First-principles data

[r2SCAN] 1T-tin disulfide, temperature: 600, doping: 20: electron conductivity effective mass m*_c (n = 10²⁰ cm⁻³, T = 600 K) = 0.57 m₀, complexity factor (n-type, 10²⁰ carriers/cm³, 600 K) = 6.7, n-type PF_max (best axis, 600 K, τ = 10 fs) = 80.8 μW/(cm K²), inertial (conductivity) effective mass at 600 K with 10²⁰ holes/cm³ = 1.72 m₀, complexity factor N_v*K* at a hole doping level of 10²⁰ cm⁻³ and T = 600 K = 7.9, p-type PF_max (best axis, 600 K, τ = 10 fs) = 100.6 μW/(cm K²)